Formula	Case	Method	Remark	Result
a-InGaZnO4 (cooling rate 3 K/ps)	In atom (with a share of the trapped electrons; neighbours O at 2.18, 2.19, 2.30, 2.30 and 2.32 Å; nearest metal Ga at 3.15 Å; 3.68 Å from the defect) at interstitial H (charge -1; as a hydroxyl; nearest metals Ga at 2.4 Å, In at 2.5 Å, In at 2.8 Å, In at 3.2 Å and Zn at 3.3 Å)	r2SCAN ΔSCF	not checked against measurements; a learned potential made the glass; it may ionize in a larger cell; metals trap two of the electrons, and in HSE06 such forms are almost never as stable as charge +1; includes a lasting rearrangement of the glass; without the cell's charged background, about 0.2 eV higher per unit of positive charge	indium 3d core-level binding energy minus its mean value in the film without defects -1.22 eV
bixbyite In2O3	indium-site magnesium, charge -1, on the In site with 6 O at 2.18 Å, atom: In with 6 O at 2.14 to 2.23 Å, 3.3 Å from the defect	r2SCAN ΔSCF	such values missed their lab check, which had only other elements	ΔEB(In 3d) relative to the same site in the perfect lattice -0.43 eV; In 3d core-level binding energy shift relative to the average over In sites in the perfect crystal -0.42 eV; initial-state contribution to the In 3d core-level shift relative to the same site in the perfect crystal -0.43 eV; final-state relaxation contribution to the In 3d BE shift from the perfect-lattice value at the same site 0.00 eV
amorphous In-Ga-Zn-O (In:Ga:Zn = 2:1:1)	In atom (with a share of the trapped electrons; neighbours O at 2.16, 2.18, 2.19, 2.23 and 2.65 Å; nearest metal In at 2.83 Å; 5.0 Å from the defect) at interstitial H (charge -1; as a hydroxyl; nearest metals Zn at 2.3 Å, In at 2.6 Å, In at 2.7 Å, In at 3.0 Å and In at 3.0 Å)	LAK ΔSCF on r2SCAN geometries	not checked against measurements; a learned potential made the glass; it may ionize in a larger cell; metals trap two of the electrons, and in HSE06 such forms are almost never as stable as charge +1; without the cell's charged background, about 0.2 eV higher per unit of positive charge	indium 3d core-level binding energy minus its mean value in the film without defects -0.82 eV